We ran r2SCAN on SrNb2O6 in Pbam and found that its shear modulus is 56 GPa and its Young's modulus is 146 GPa. We ran r2SCAN on Ag2SiP2 in I-42d and found that its bulk modulus is 94 GPa. When Al31RuO48 in R3 is calculated with r2SCAN, the energy of formation is -3.22 eV per atom. When Y3Pd2Au3 in P-62m is calculated with r2SCAN, the net moment is 0.00 μB per atom. We ran r²SCAN+U on Nd8MnCr7O24 in P-1 and found that its density is 7.00 g/cm³ and its energy above competing phases is 10 meV/atom. We ran r2SCAN on Hf3C2O in C2/m and found that its density is 12.96 g/cm³, its energy above competing phases is 43 meV/atom, its cohesive energy is 7.91 eV/atom and its states at Fermi level is 0.24 per eV per atom. We ran r2SCAN on the (021) surface of Ca2Pt4Zn3 in Cmce and found that its work function is 3.46 eV. When Pb3O2I2 in Pnma is calculated with r2SCAN, the density is 7.20 g/cm³, the energy above competing phases is -52 meV/atom and the cohesive energy is 3.46 eV/atom. When Ge2Sb2S5 in P-3m1 is calculated with r2SCAN, the bulk modulus is 21 GPa. When a (2 0 -1) slab of Sc5O7 in C2/m is calculated with r2SCAN, the work function is 2.99 eV. We ran r²SCAN+rVV10 on Ni6Al2B in Fm-3m and found that its elongation of the equilibrium shape is 1, its flatness of the equilibrium shape is 1, its share of the equilibrium shape on its main form of face is 56 %, its mean surface energy of the equilibrium shape is 2.49 J/m², its formation energy of a 5 nm particle is -0.238 eV per atom and its sphericity of the equilibrium shape is 0.95. We ran r2SCAN on Nd2Ru3Pd in R-3m (remark: 4f moments left out) and found that its net moment is 0.00 μB per atom. When HfPd8 in I4/mmm is calculated with r2SCAN, the energy of formation is -0.45 eV per atom. We ran r²SCAN+rVV10 on a (11-20) slab of Zn3Al2S6 in R3 and found that its surface energy is 0.75 J/m². When a (2 1 0) slab of TiNiZn2 in F-43m (nonmagnetic calculation) is calculated with r2SCAN, the work function is 4.30 eV. When ZnBe3Se4 in P-43m is calculated with r2SCAN, the energy of formation is -0.89 eV per atom. We ran r2SCAN on HfTa5C5 in C2/m and found that its net moment is 0.00 μB per atom. When CsSrH3 in Pm-3m is calculated with r2SCAN, the shear modulus is 16 GPa and the Young's modulus is 37 GPa. When Mg3TeO6 in R-3 (gap: HSE06, wavelength: 589, thickness: 500) is calculated with r²SCAN with independent particles and HSE06's gap, at 589 nm, the refractive index at 589 nm, if that lies below the direct gap is 1.76 and the birefringence at 589 nm, if that lies below the direct gap is 0.004. When Hf3Pd3Al2 in P63/mcm is calculated with r2SCAN, the volume is 17.3 Å³ per atom. We ran r²SCAN+rVV10 on BiCu3S3 in P212121 and found that its density is 6.32 g/cm³, its energy above competing phases is 15 meV/atom and its cohesive energy is 3.73 eV/atom. In the lab, BiCu3S3 (P212121) shows a density of 6.19 g/cm³ (wittichenite, calculated from X-ray cell). When PrAgGa in Imm2 is calculated with r2SCAN (remark: 4f moments left out), the net moment is 0.00 μB per atom. We ran DD-r²SCANH with spin-orbit coupling on inverse spinel Zn2SnO4 in Imma and found that its computed band gap is 3.92 eV. We ran r²SCAN+rVV10 on a (3 0 2) slab of pyrite-type MgTe2 in Pa-3 and found that its surface energy is 0.55 J/m².